Computed values

HfO2 (space group Pca21), Zr on Hf's site, charge -1, spin 1/2, about C1 symmetry, nucleus: Hf with 7 O at 2.05 to 2.23 Å, 3.39 Å from the atom with the most spin | r2SCAN on HSE06 geometries (remark: hardly checked against measurements for such a metal; the electron may be partly the host's own; the isotropic part lacks core polarization) | isotropic ¹⁷⁷Hf hyperfine coupling a -8.76 MHz | axial ¹⁷⁷Hf hyperfine coupling b (A∥ = a + 2b) 0.81 MHz